DFT results

formula, case, theory, remark, energy of mixing from InSb3Se3Te3 and InSb3Se3S3 as such sheets [meV/atom]
In2S5Sb6Se6Te, two-dimensional (2D) nanosheet, HSEsol, doubtful: it includes the strain energy of another functional's geometry, 18.52